Computed values

rhombohedral NbCo₃Si₄ [R3] / GFN1-xTB (tight binding) (remark: without LO-TO splitting) / highest optical phonon frequency at Γ: 425 cm⁻¹
hexagonal GdCuO₂ [P6₃/mmc], under 1.5 GPa / HSE (remark: without LO-TO splitting) / highest optical phonon frequency at Γ: 733 cm⁻¹
HfO2 [Pca21], -1% uniaxial strain along [010] / PET-MAD-S 1.6 (machine-learned potential) / isotropic average of the lattice thermal conductivity tensor at room temperature: 11.64 W/(m K) / Tr(κL)/3 at room temperature with zero isotopic mass variance: 11.68 W/(m K); vs lab value: unstrained HfO2 (phase not stated): thermal conductivity 1.73 W/(m K) (ceramic)
tetragonal WPd₃ [I4/mmm] / r²SCAN / D(E) averaged from about 0.2 eV below to about 0.2 eV above EF: 0.616 states/eV per atom / ⟨vF⟩: 4.181 10⁵ m/s / free-carrier plasma energy averaged over all directions: 4.796 eV / ωp (basal plane): 5.521 eV / intraband plasma frequency ωp (E ∥ c): 2.835 eV / mean ρ0 × λ over crystal directions: 10.30 10⁻¹⁶ Ω m²
hexagonal YAlO₃ [P6₃cm] / r²SCAN / density: 4.665 g/cc / mean NN distance: 1.931 angstrom / unit cell dimension a: 5.934 angstrom / c: 11.48 angstrom / mean bond length at the Al site for 5-fold coordination: 1.915 angstrom; vs lab value: YAlO3 (orthorhombic, Pnma): density 5.35 g/cm³ (single crystal, undoped)
tetragonal TiV₂N [P4/nmm] / SevenNet-l3i5 (machine-learned potential) / B0: 185 GPa
monoclinic ZnTeO₄ [P2/c] / r²SCAN (remark: without LO-TO splitting) / highest optical phonon frequency at Γ: 787 cm⁻¹
tetragonal CaPdGa₂Si [I4mm] / LDA / volume: 18 Å³ per atom
Y4Ti4Sn3Ge [I4mm] / GGA-PBEsol / density: 5.986 g/cc / mean NN distance: 2.875 angstrom / unit cell dimension a: 5.897 angstrom / c: 15.57 angstrom / Sn-site bond length averaged over the 9 nearest neighbours: 2.983 angstrom
Ca4N2ClI [R-3m] / WC (remark: doubtful: it includes the strain energy of another functional's geometry) / formation enthalpy: -1.5 eV/atom
cubic CO [P2₁3] / vdW-DF3-opt2 / volume: 20 Å³ per atom
cubic ZrFe₄Au [F-43m], -1.5% equibiaxial strain in (001) / MACE-MPA-0 (machine-learned potential) / volume: 14 Å³ per atom
tetragonal Tl₃BiTe₄ [I4/mmm] / r²SCAN / minimum optical phonon frequency ω_min at the Γ point (imaginary modes negative): 13.63 cm⁻¹
orthorhombic FeNi₅ [Cmmm] / HSE / formation enthalpy: -0.2 eV/atom
monoclinic BiPTe₂S [P2/m] / HSE03 / calculated electronic band gap: 0.4 eV
tetragonal BeCu₂SiS₄ [I-42m] / r2SCAN+D3(BJ) / static dielectric constant ε0: 9